First-principles data

Within r2SCAN, CrBr₂ (chromium bromide) [P3̄m1] is found to have a density of states within about 0.2 eV of the Fermi energy of 1.269 states/eV per atom, a Fermi velocity averaged over the Fermi surface of 1.329 10⁵ m/s, a spin polarization near the Fermi level of 100 % and a maximum local spin moment of 3.826 μB.
A 2D sheet of NbMoS₄ (niobium molybdenum sulfide) was studied in GFN1-xTB (tight binding), where its density of states within about 0.2 eV of the Fermi energy equals 0.829 states/eV per atom and its average in-plane Young's modulus Y2D equals 66.01 N/m.